| Crystal | Space group | Case | Functional | Remark | Surface energy [J m⁻²] | experiment |
|---|---|---|---|---|---|---|
| beta-MoO$_4$Zn(110) surface | - | 10.8 Å thin film | LDA | doubtful: it includes the strain energy of another functional's geometry | 0.88 | - |
| O$_2$Zr(110) surface | Pca2$_1$, No. 29 | 3.6 Å thin film | r2SCAN | - | 1.21 | O2Zr (monoclinic, P21/c): mean surface energy = 3.4 J/m² (surface enthalpy, anhydrous surface, averaged over facets, calorimetry on nanoparticles) |